Computed values

hexagonal Ba-Li compound BaLi5 (P6/mmm, hexagonal) by r²SCAN => elastic modulus C33 14.98 GPa, elastic modulus C44 5.78 GPa, Poisson's ratio from the Hill-averaged bulk and shear moduli 0.335, longitudinal wave velocity of the polycrystalline aggregate 3.328 km/s, transverse sound velocity v_t of the polycrystalline aggregate 1.659 km/s, Debye temperature derived from elastic moduli 178.6 K